First-principles data

When an O atom (of a hydroxyl; neighbours In at 2.05 Å (which has 5 O), In at 2.15 Å (6 O); H at 0.999 Å; 1.0 Å from the defect) at an O vacancy holding two H (charge +2; as one H on metal and a hydroxyl; the missing O was bonded to 3 In and 1 Zn; nearest metals Zn at 1.7 Å, In at 2.2 Å, In at 2.3 Å, In at 2.5 Å and Zn at 3.0 Å) in amorphous form of InGaZnO4 is calculated with DFT-r2SCAN (remark: such values missed their lab check; a learned potential made the glass), the ¹⁷O C_Q is 5.69 MHz and the η (EFG) is 0.39.